Calculated properties

PBEsol run on TiVMo2N4 (P-6m2), +2.25% [11-20]/[0001] shear strain finished: average nearest-neighbor distance = 2.093 angstrom, minimum first-shell distance around Ti = 2.129 angstrom, longest center-to-vertex distance in the Ti coordination polyhedron = 2.177 angstrom